Within PBE0-D3(BJ)//ωB97X-D3(BJ), the pre-reaction complex of the gas-phase reaction HfCl4 + Si(OH)(OSiH3)3 → Hf(OH)Cl3 + SiCl(OSiH3)3 (singlet; second reactant: a molecular model of a lone silanol; surface modeled: silica) (remark: not checked against measurements) is found to have an enthalpy at 298 K relative to the separated reactants of -79.7 kJ/mol.
RuHF4 adsorbed on Ru(0001) was studied in r²SCAN+rVV10//rev-vdW-DF2 (remark: the same calculation in rev-vdW-DF2 missed its lab check), where its formation energy (against Ru(s), HF(g) and H2(g)) equals -0.96 eV.
B substituting for C next to a F interstitial in 4H-SiC (ground-state configuration in each charge state) was studied in DD-r²SCAN (remark: not checked against measurements), where its relaxation volume (charge 0) equals 14.3 Å³, its slope of the formation energy with tensile biaxial strain in the (001) plane (charge 0) equals -205 meV/%, its slope of the formation energy with tensile strain under uniaxial stress along [100] (charge 0, minimum over orientations) equals -89 meV/% and its slope of the formation energy with tensile strain under uniaxial stress along [100] (charge 0, maximum over orientations) equals -78 meV/%.
Within DD-PBE0 on HSE06 geometries, a Si-on-N antisite in beta-Si3N4 (charge 0, spin 1/2, on the N site with 3 Si at a mean 1.73 Å, about C3h symmetry, nucleus: N with 3 Si at 1.71 to 1.74 Å, 3.04 Å from the atom with the most spin, mean of 6 alike) (remark: this charge is never the stable one) is found to have an isotropic ¹⁴N hyperfine coupling a of 5.05 MHz, an axial ¹⁴N hyperfine coupling b (A∥ = a + 2b) of 0.78 MHz, a quadrupole coupling eQVzz/h of ¹⁴N of -2.17 MHz and a net spin on the atom (in its Voronoi cell) of 0.016 electrons.
Within r2SCAN meta-GGA, interstitial H next to interstitial H in wurtzite AlN (P63mc) (charge 0, C3v symmetry, local vibrational mode: the 3rd highest of 3, mainly a rattling of the whole H2 molecule) is found to have a harmonic wavenumber of 975 cm-1.
the third transition state in the aqueous cleavage of the Al-O bond of Al(OH)2(H2O)-OAl(OH)2(H2O) (a cluster model of Al2O3) by oxalic acid (3 further explicit waters, etchant at 1 mol/L, a path on which the metal first binds the new group; at this point: Al-O breaks) was studied in ωB97M-V/SMD//B3LYP-D4, where its Al-O Wiberg bond order (bond to the leaving group) equals 0.10, its intrinsic atomic orbital charge on the central Al equals 1.54 e and its intrinsic atomic orbital charge on the leaving O equals -0.90 e.
the aqueous-phase conversion of [NbOCl(OH)3(H2O)]⁻ to [NbOCl(OH)4]²⁻ with release of H⁺ was studied in ωB97M-V/C-PCM//B3LYP-D4 with no outer waters and a literature proton hydration energy (remark: the same calculation in ωB97M-V/SMD missed its lab check), where its pKa at 25 °C equals 10.0.
An O atom (bonded to 2 In and 1 Ga at 1.81 to 2.08 Å) in amorphous In-Ga-Zn oxide (In:Ga:Zn = 3:1:2) (defect-free, quenched sample 4) was studied in HSE06 on r²SCAN geometries (remark: such values missed their lab check; a learned potential made the glass), where its quadrupole coupling C_Q of ¹⁷O equals 4.59 MHz.